Computed values

compound; symmetry; method; calculated energy band gap [eV]
K4Pt2Se3S; C2; HSE; 2.0